| formula | space group | method | average Bader volume of Hf [Å3] | average Bader volume of P [Å3] |
|---|---|---|---|---|
| Hf27P16 | No. 71 | r²SCAN | 15.7 | 20.8 |